[HSE06 ΔSCF on r2SCAN geometries] bixbyite In2O3, N_O–V_O pair, charge +1, atom: In with 4 O at 2.08 to 2.24 Å and 1 N at 2.10 Å, 2.1 Å from the defect (remark: such values missed their lab check, which had only other elements): ΔE_B(In 3d) relative to the same site in the perfect lattice = 0.34 eV, ΔE_B(In 3d) relative to the perfect-crystal In site average = 0.36 eV